Calculated properties

crystal & symmetry & system & method & result \\
\hline
Cu & Fm-3m & V-N pair (V on Cu's site and interstitial N), 108-site supercell, 3.04 Å apart, sharing 3 host neighbours, N beside 6 Cu & r²SCAN & magnetic moment on the V atom 2.18 Bohr magnetons; magnetic moment on the N atom 0.02 Bohr magnetons \\
AuAl2 & Fm-3m & vacancy-assisted vanadium migration, on Al's site, paired with a vacancy of Al & RPBE on r²SCAN geometries & μ(V) in the lowest-energy state 1.68 Bohr magnetons \\